r2SCAN+rVV10 run on a shorted capacitor of monoclinic (P21/c) Hf0.5Zr0.5O2 (001) between Ni(001) electrodes, 8 cation planes thick, ordered alloy, clamped to the polar phase's lattice, twofold axis a along the polar phase's long axis, fcc Ni strained to fit the film, abrupt single-domain model, at the narrower of its two interfaces (remark: not checked against measurements) finished: number of contacts from film Zr to electrode Ni, normalized by interface area = 13.3 per nm², shortest contact distance between film Zr and electrode Ni atoms = 2.81 Å, average Zr(film)–Ni(electrode) bond length = 3.22 Å